DFT results

hexagonal TiNbAlC [P-6m2, No. 187]
functional: rev-vdW-DF2
volume: 14.1 Å³ per atom